BaGeTeO6 (space group P-6c2) was studied in r2SCAN shifted to the HSE06 gap, where its long-wavelength refractive index equals 1.79, its optical dielectric constant equals 3.21, its n at 589 nm equals 1.81, its birefringence Δn at long wavelengths equals 0.022, its birefringence at 589 nm equals 0.024 and its reciprocal dispersive power equals 49.

Fr2Ni3Se4 (space group Fmmm) was studied in r2SCAN+rVV10 shifted to the HSE06 gap, where its long-wavelength refractive index equals 2.52, its optical dielectric constant equals 6.35, its n at 589 nm equals 2.84, its birefringence Δn at long wavelengths equals 0.178, its birefringence at 589 nm equals 0.195 and its direct absorption onset at α = 1 μm⁻¹ equals 2.45 eV.

spinel magnesium gallium oxide was studied in r2SCAN shifted to the HSE06 gap, where its long-wavelength refractive index equals 1.80, its optical dielectric constant equals 3.25, its n at 589 nm equals 1.83, its reciprocal dispersive power equals 53, its direct absorption onset at α = 1 μm⁻¹ equals 5.58 eV and its theoretical offset of the absorption onset above the band gap equals 0.44 eV. As measured, it has a refractive index of 1.869 (spinel, single crystal, at 800 nm, ellipsometry).

Within r2SCAN+rVV10 shifted to the HSE06 gap, SrGdAgSe2S (space group Cmcm) is found to have a long-wavelength refractive index of 2.57, an optical dielectric constant of 6.60, a n at 589 nm of 2.77, a birefringence Δn at long wavelengths of 0.047, a birefringence at 589 nm of 0.067 and a direct absorption onset at α = 1 μm⁻¹ of 2.70 eV.